{"compound": "ZnCd₄Mg₂Te₇", "space_group": "R3m, No. 160", "method": "r2SCAN meta-GGA", "electron effective mass m* [m_e]": 0.14}
{"compound": "Cs2PdH2", "space_group": "I4/mmm", "method": "DFT-LDA", "electron effective mass m* [m_e]": 0.33}
{"compound": "IrNaK₂H₆", "space_group": "Fm3̄m, No. 225", "method": "r2SCAN+D3(BJ)", "electron effective mass m* [m_e]": 0.49}
{"compound": "TaRb₂SBr₅", "space_group": "I4mm, No. 107", "method": "r2SCAN+rVV10", "remark": "doubtful", "electron effective mass m* [m_e]": 1.21}